| Formula | System | Theory | Remark | Barrier height measured from the adsorbed state [eV] | Relative energy of the transition state, with the separated reactants as zero [eV] |
|---|---|---|---|---|---|
| clean In2O3(111) slab with the bixbyite structure | ligand transfer O* + NbCl5 → O-NbCl4* + Cl*, which hands Cl to a top In atom (originally bonded to 5 O), 1.78 nm² cell | rev-vdW-DF2//r2SCAN+rVV10 | not checked against measurements; a higher saddle may lie on the way | 1.08 | -1.28 |